DFT results

- the gas-phase ligand exchange Ir(EtCp)(cod) + AlCl3 → Ir(cod)Cl + Al(EtCp)Cl2, cod: 1,5-cyclooctadiene: ωB97X-D3(BJ) R_Ir–C (reacting bond in reactant 1) 2.21 angstrom, Ir–C Mayer bond order in the first reactant (reacting bond) 1.95, atomic charge of Ir in the first reactant from Hirshfeld population analysis 0.19 e, internuclear distance of the reacting Al–Cl bond in the second reactant 2.07 angstrom, Mayer bond order of the reacting Al-Cl bond in the second reactant 1.27, Hirshfeld (stockholder) charge of aluminum in the second reactant 0.54 e
- the transition state of the gas-phase protolysis Ir(EtCp)(CO)2 + HI → IrI(CO)2 + EtCpH, singlet path; EtCpH: 1-ethylcyclopentadiene: ωB97X-D3(BJ) breaking iridium–carbon bond distance 2.23 angstrom, bond order (Mayer) of the Ir–C bond undergoing cleavage 1.71, breaking hydrogen–iodine bond distance 2.11 angstrom, bond order (Mayer) of the H–I bond undergoing cleavage 0.44, length of the developing iridium–iodine bond 3.76 angstrom, Mayer bond order between the bond-forming Ir and I atoms 0.11